- NaLi2BO3 (space group Pmmn): r2SCAN magnetic moment per atom 0.00 μB/atom
- CrInO3 (space group R3c): r2SCAN magnetic moment per atom 0.00 μB/atom
- K2SrTaNb5Cl18 (space group P1): HSE06 magnetic moment per atom 0.00 μB/atom
- AlRh2Si2 (space group P-3m1): r2SCAN magnetic moment per atom 0.00 μB/atom
- B4Nb2Ti (space group Immm): r2SCAN magnetic moment per atom 0.00 μB/atom
- RbLiSe (space group P4/nmm): r2SCAN magnetic moment per atom 0.00 μB/atom
- AlKTe2 (space group I4/mcm): HSE06+D3 magnetic moment per atom 0.00 μB/atom
- cubic perovskite O3SrTa (space group Pm-3m): r2SCAN+rVV10 magnetic moment per atom 0.00 μB/atom
- FeCo5 (space group P-3m1): revTPSS magnetic moment per atom 1.93 μB/atom
- LaRe2Si2 (space group Imma): r2SCAN magnetic moment per atom 0.00 μB/atom
- ZnGa8V7O24 (space group P-3m1): HSE06 (remark: the magnetic order is undecided) magnetic moment per atom 0.33 μB/atom
- Lu8O32TiY7 (space group P1): r2SCAN magnetic moment per atom 0.00 μB/atom
- As6Ir7Mg4 (space group Im-3m): r2SCAN magnetic moment per atom 0.00 μB/atom
- melilite-type Ba2MgO7Si2: r2SCAN magnetic moment per atom 0.00 μB/atom
- Ni2O3 (space group R-3c): r2SCAN+U magnetic moment per atom 0.40 μB/atom
- FeGaMgO4 (space group P4122): r2SCAN magnetic moment per atom 0.00 μB/atom
- O12Ra3SrTi4 (space group I4mm): r2SCAN+rVV10 magnetic moment per atom 0.00 μB/atom
- C16O48Ti7Zr (space group P-1): r2SCANh magnetic moment per atom 0.00 μB/atom
- CuHo2Si3 (space group Fmmm): r2SCAN (remark: 4f moments left out) magnetic moment per atom 0.00 μB/atom
- Er4CuS3 (space group Cmmm): r2SCAN (remark: 4f moments left out) magnetic moment per atom 0.00 μB/atom
- GaNSr2 (space group Cmcm): HSE06 magnetic moment per atom 0.00 μB/atom
- Se5SnTl2 (space group I4/mcm): r2SCAN+rVV10 magnetic moment per atom 0.00 μB/atom
- Cd3In2Te6 (space group C2): r2SCAN+rVV10 magnetic moment per atom 0.00 μB/atom
- InRbTe2 (space group I4/mcm): r2SCAN+rVV10 magnetic moment per atom 0.00 μB/atom
- LiSbZr (space group P4/nmm): r2SCAN magnetic moment per atom 0.00 μB/atom
- BaIn2F8 (space group C2/m): r2SCAN magnetic moment per atom 0.00 μB/atom
- Hf4CdIn10Al (space group P4mm): r2SCAN+rVV10 magnetic moment per atom 0.00 μB/atom
- Ba6SnNb4O18 (space group R-3m): r2SCAN+rVV10 magnetic moment per atom 0.00 μB/atom
- Ba11In6O3 (space group I4/mcm): r2SCAN magnetic moment per atom 0.00 μB/atom
- CuDyOSe (space group P4/nmm): r2SCAN (remark: 4f moments left out) magnetic moment per atom 0.00 μB/atom
- CaSnAs2 (space group I-42d): HSEsol magnetic moment per atom 0.00 μB/atom
- HfO32Zr15 (space group P1): r2SCAN0 magnetic moment per atom 0.00 μB/atom